DFT results

Ba2Sr2Cu (space group P4/mmm) by r²SCAN → mean density of states in a window of roughly ±0.4 eV centred on E_F 1.055 states/eV per atom
Cd2Hg3S3Se2 (space group Imm2), (010) surface, 6.3 Å film by HSE → calculated minimum direct band gap 1.640 eV
AgZrHf (space group P4/mmm) by PET-MAD-S 1.6 (machine-learned potential) → mean atomic volume 20.9 Å^3/atom
PdTa2Se6 (space group C2/m), neutral Pd-on-Se antisite defect (site 3 of 3), 27-site supercell, all Δμ = 0 relative to the elemental phases by r²SCAN+rVV10 → ΔE_f 1.61 eV
Co2EuP2 (space group I4/mmm) by r²SCAN (remark: doubtful: it relaxed to a cell whose proportions differ from the given one's by over 8%) → ΔH_f -0.94 eV per atom
ordered ScP0.5As0.5 (space group P4/mmm) by r²SCAN-L → mean density of states in a window of roughly ±0.4 eV centred on E_F 0.115 states/eV per atom
CoFe3Mn (space group Imm2), (010) face, 7.0 Å thick film by r²SCAN (remark: doubtful: the result may owe much to the strain of another method's geometry) → net magnetization 2.69 Bohr magnetons per atom
Pt3Ti2ZrSi3 (space group P3m1), Al incorporated on the Si sublattice (site 1 of 3), 1 of 12 replaced by HSE → calculated largest E_g near the Fermi energy 1.611 eV, calculated energy of the lowest unoccupied state relative to the highest occupied state 0.000 eV
Ag2Y8CdMg5 (space group I4/mmm) by GGA-PBEsol → mean density of states in a window of roughly ±0.4 eV centred on E_F 0.981 states/eV per atom, ΔH_mix relative to Mg3Y4Ag (P4/mmm) and Cd3Y4Ag (P4/mmm) 1.674 meV/atom
Y8C2Bi3Sb (space group Amm2) by r²SCAN → mean density of states in a window of roughly ±0.4 eV centred on E_F 0.680 states/eV per atom, ΔH_mix relative to Y4CSb2 (I4/mmm) and Y4CBi2 (I4/mmm) 1.041 meV/atom
neptunium triiodide (space group Cmcm), atomically thin sheet, 3-layer stack by rVV10 → cleavage energy E_cl 0.32 J/m^2
SnPd4Ca2Ge3 (space group C222), Zn incorporated on the Ge sublattice (4-fold site), 1 of 9 replaced by GGA-PBEsol → mean density of states in a window of roughly ±0.4 eV centred on E_F 0.480 states/eV per atom
Co2Fe3Mn2, (110) slab, thickness: approx. 11 Å, indexing: ordered cell by HSE → calculated electronic band gap 0.00 eV
Al3Co2Nb (space group P4/mmm), (110) face, 4.0 Å thick film by SevenNet-l3i5 (machine-learned potential) → γ_surf 1.94 J/m^2
Al5NiHf (space group P4/mmm), neutral H at an interstitial site, 28-site supercell, all Δμ = 0 relative to the elemental phases by HSE (remark: doubtful: it includes the strain energy of another functional's geometry) → ΔE_f 0.19 eV
BaZn2Al (space group R3m), (11-20) surface, 8.7 Å film by MACE-MPA-0 (machine-learned potential) → γ_surf 0.60 J/m^2
CdSe (space group R3m), neutral Li interstitial, 24-atom cell by r²SCAN → maximum displacement of a host atom from its unrelaxed position 0.115 Å
GaCu2Ni3 (space group Cmmm) by HSEsol+SOC → calculated electronic band gap 0.00 eV
NiRhLa2B2N2 (space group P-4m2) by r²SCAN → lattice constant a 3.774 Å, length of lattice vector c 7.566 Å
Pd3Sn4 (space group R-3m) by SevenNet-0 (machine-learned potential) → frequency of the lowest Γ-point optical mode (negative values denote imaginary frequencies) 37.56 1/cm
RbKZnGe (space group Amm2) by GGA-PBEsol → θ_D^el 159.5 K
sodalite-type Al6Cd4O12S, neutral vacancy on the Al sublattice, supercell of 46 atoms by PBEsol+SOC → total magnetic moment per cell 3 μB, maximum site-projected spin moment 0.515 μB, largest single-atom μ_orb (magnitude) 0.002 μB
Sr3TaAl2O9 (space group P-3m1), Ge substituting for Al, 1 in 6 by MACE-MPA-0 (machine-learned potential) → substitutional energy 1.57 eV
dicalcium cuprate (space group Immm), Te incorporated on the Ca sublattice, 1 of 10 replaced by r²SCAN+SOC → mean density of states in a window of roughly ±0.4 eV centred on E_F 0.219 states/eV per atom
GaPtV (space group I4mm) by HSEsol → mean density of states in a window of roughly ±0.2 eV centred on E_F 0.535 states/eV per atom, mean carrier speed at the Fermi energy 3.017 10⁵ m/s
HfZr3Bi4 (space group Pmmn), Na substituting for Hf, 1 in 4 by r²SCAN (remark: doubtful: it includes the strain energy of another functional's geometry) → substitutional energy 0.56 eV
NpOS (space group P4/nmm) by HSE → maximum site-projected spin moment 2.706 μB
NiMnSrGe2 (space group I-4m2), (100) face, 4.1 Å thick film by GGA-PBEsol → mean density of states in a window of roughly ±0.2 eV centred on E_F 0.680 states/eV per atom, electron spin polarization in an energy window around E_F 4.21 %, maximum site-projected spin moment 3.470 μB
aluminum monotelluride (space group C2/m), atomically thin sheet, 1-layer slab by DFT-LDA → calculated electronic band gap 1.81 eV
strontium tungstate (space group C2/c) by DFT-LDA → calculated largest E_g near the Fermi energy 4.252 eV, calculated energy of the lowest unoccupied state relative to the highest occupied state 4.252 eV
Al7Ag2Ca3 (space group R-3m) by HSE → mean density of states in a window of roughly ±0.4 eV centred on E_F 0.323 states/eV per atom
Rh2Te (space group P31m), neutral vacancy on the Te sublattice (site 1 of 2), supercell of 27 atoms by rev-vdW-DF2 → mean density of states in a window of roughly ±0.4 eV centred on E_F 1.101 states/eV per atom